Simulation summary

When a surface Zn atom (bonded to 3 O, and to O of the adsorbate; 1.4 Å below the adsorbate-free surface's top heavy atom) beside the adsorbed product of the step OH* + CF3COOH → O2CCF3* + H2O on hydroxylated wurtzite ZnO(0001) with a bridging OH density of 5.6 × 10¹⁴ cm⁻² (adsorbed at an areal density of 0.92/nm²) is calculated with PBEsol ΔSCF on r²SCAN+rVV10 geometries (remark: its lab check passed, but had no case like this; the slab has an unscreened polarization field; the slab's own field lowers the top's lines by roughly 0.2 eV against the substrate's; its calibration, in a metal, may not carry over; the product may have lower forms), the Zn 2p3/2 core ionization energy (relative to the vacuum level of the surface with no adsorbate, calibrated using one experimental peak) is 1024.22 eV.

We ran PBEsol ΔSCF on r²SCAN+rVV10 geometries on a surface Zn atom (bonded to 4 O, and to O of the adsorbate; 2.4 Å below the adsorbate-free surface's top heavy atom) beside the adsorbed product of the step O-AlCl2* + H2O → O-AlCl(OH)* + HCl (earlier: AlCl3 monomer binds at O-H and loses Cl as HCl) on a-InGaZnO4 (6.9 OH/nm²) (adsorbed at an areal density of 0.86/nm²) (remark: its lab check passed, but had no case like this; one small patch, and a learned potential made the glass; the surface is metastable, as it has a lower form; its calibration, in a metal, may not carry over; the product may have lower forms) and found that its Zn 2p3/2 core ionization energy (relative to the vacuum level of the surface with no adsorbate, calibrated using one experimental peak) is 1025.63 eV.